DFT results

* Ag5 Pd4 (I4/mmm), (001) surface plane, t_film = 7.9 Å: HSE06 (remark: doubtful) DOS near EF (about ±0.2 eV) 0.286 states/eV per atom
* La1 Zn4 (Cmcm), neutral missing Zn atom (v_Zn) (site 3 of 3), 30 atoms per supercell: r2SCAN+SOC DOS near EF (about ±0.4 eV) 0.593 states/eV per atom
* Cd1 Ga4 In3 Zn4 (I4mm): PBEsol V/N 19 A^3/atom
* Al2 In1 P3 (P3m1), Zn on the Al site (Zn_Al) (site 4 of 4), 1 out of 16: HSE06 (remark: doubtful) total magnetic moment per cell 0.000 μB, highest spin magnetic moment among all atomic sites 0.000 μB
* Ge3 Nb2 Zr3 (P63/mcm), neutral antisite Zr on the Nb sublattice (Zr_Nb), vs. pure elements, 32 atoms/cell: optB88-vdW (remark: doubtful: it includes the strain energy of another functional's geometry) E_f -0.4 eV
* Ni6 Pd1 (R-3m), (11-20) surface plane, t_film = 5.0 Å: MEAM (force field) surface energy σ 1.9 J/m2
* Ag2 O4 Pd1 Pt1 (P2/m): HSE06 (remark: doubtful: it includes the strain energy of another functional's geometry) alloy formation enthalpy from the P2/m parent compounds PdAgO2 and PtAgO2 43.95 meV/atom
* Se4 Sn1 Ta1 (C2/m), 2D sheet, 1-layer: r2SCAN+D3(BJ) (remark: doubtful) E_vac − EF 5.3 eV
* Ir1 Ru1 Sc2, thin film exposing the (110) face, approximately 9 Å thick: BEEF-vdW DOS near EF (about ±0.2 eV) 0.844 states/eV per atom
* AcFBrI (R3m), sheet, 3 layers: r2SCAN+D3(BJ) (remark: doubtful) electron affinity 2.9 eV
* Bi1 Ti1 (P4/nmm), 2D sheet, 2 ML: rev-vdW-DF2 computed bandgap 0.0 eV
* ordered Ta0.8Nb0.2Ir (P4/mmm): OFR2 (remark: doubtful: it includes the strain energy of another functional's geometry) ΔHf -0.6 eV atom⁻¹